With r2SCAN+rVV10, we obtain for the reaction SiH2* → SiH* + H* (further dissociation; following SiH4 → SiH3* + H* and then SiH3* → SiH2* + H*; the grafted Si is bonded to three Cu of the surface) on clean (111) surface of Cu (0.88 nm² cell) a transition-state interatomic distance of the Si–H bond broken in the reaction of 2.02 Å and a lower limit of the transition-state imaginary frequency of 416 1/cm.
With r2SCAN+rVV10, we obtain for the reaction SiH3* → SiH2* + H* (further dissociation; following SiH3(NiPr2) → SiH3* + NiPr2*; the grafted Si is bonded to no atom of the surface) on adsorbate-free TiN(100) (1.16 nm² cell) a transition-state interatomic distance of the Si–H bond broken in the reaction of 3.51 Å and a lower limit of the transition-state imaginary frequency of 345 1/cm.